According to PBEsol interface lineup with HSE06 bulk band edges including spin-orbit coupling, the B-type NiSi2 contact to 3 × 10²⁰ cm⁻³ doped Si with 1/3 monolayer of P in atomic plane 0 has an electron barrier of 0.533 eV.